Calculated properties

We ran r2SCAN+U on Li2Ni3AsO8 (No. 148) (600 K) and found that its 50% quantile of the κL-weighted phonon frequency distribution is 90 cm^-1 and its 90% quantile of the κL-weighted phonon frequency distribution is 213 cm^-1.
We ran r²SCAN on W2C (No. 162) (300 K) and found that its 50% quantile of the κL-weighted phonon frequency distribution is 84 cm^-1 and its 90% quantile of the κL-weighted phonon frequency distribution is 155 cm^-1.
We ran r²SCAN on Ca4TaN4 (No. 2) (600 K) and found that its 50% quantile of the κL-weighted phonon frequency distribution is 57 cm^-1 and its 90% quantile of the κL-weighted phonon frequency distribution is 180 cm^-1.
We ran r2SCAN+rVV10 on BiSnBS4 (No. 4) (300 K) and found that its 50% quantile of the κL-weighted phonon frequency distribution is 27 cm^-1 and its 90% quantile of the κL-weighted phonon frequency distribution is 201 cm^-1.